Calculated properties

Within optPBE-vdW, the neutral W vacancy (VW) in orthorhombic manganese tungstate (Cmcm, no. 63) (36-atom supercell, referenced to the pure elements) (remark: not the ground state; doubtful: it includes the strain energy of another functional's geometry) is found to have a formation energy of 9.02 eV.

Neutral antisite Al on the Sn sublattice (AlSn) (site 3 of 3) in tetragonal Sr₂Ag₃AlSn₄ (P-4m2, no. 115) (30-atom supercell, referenced to the pure elements) was studied in r2SCAN+rVV10+SOC (remark: doubtful: it includes the strain energy of another functional's geometry), where its formation energy equals 0.48 eV.

A neutral Nb vacancy in PdNb2S6 (C2/m) (27-atom cell, from the pure elements) was studied in optB88-vdW (remark: doubtful: it includes the strain energy of another functional's geometry), where its formation energy equals 6.56 eV.

The neutral Cr vacancy (VCr) in trigonal CrTiHfN₃ (P3m1, no. 156) (24-atom supercell, referenced to the pure elements) was studied in vdW-DF2 (remark: not the ground state; doubtful: it includes the strain energy of another functional's geometry), where its formation energy equals -0.04 eV.